First-principles data

With DFT (r2SCAN), we obtain for manganese(II) pyrophosphate (Mn₂P₂O₇) in P2₁/c, monoclinic a density of 3.777 g/cm³, a mean distance to the nearest neighbour of 1.635 Å, a lattice constant a of 4.541 Å, a lattice constant b of 10.28 Å, a lattice constant c of 5.385 Å and a β of the conventional cell of 97.11 °. In the lab, Mn2P2O7 (monoclinic, C2/m) shows a density of 3.71 g/cm³ (298 K).
With DFT (r2SCAN), we obtain for the Nb-Pt compound NbPt₂ in Fd3̄m, cubic a density of 16.18 g/cm³, a mean distance to the nearest neighbour of 2.747 Å, a lattice constant a of 7.347 Å and a mean distance from the Pt site to its 6 nearest neighbours of 2.598 Å.
With r2SCAN+rVV10, we obtain for C₆Cl₄Te₆Ru₂ in C2/m, monoclinic (under 2 GPa) a density of 4.097 g/cm³, a mean distance to the nearest neighbour of 1.999 Å and a mean distance from the Te site to its first shell of neighbours of 1.882 Å.
Calculations on HgZnSeTe in Cc with DFT-PBEsol yield a density of 6.976 g/cm³, a mean distance to the nearest neighbour of 2.551 Å, a lattice constant a of 8.633 Å, a lattice constant b of 8.630 Å, a lattice constant c of 7.387 Å and a β of the conventional cell of 125.2 °.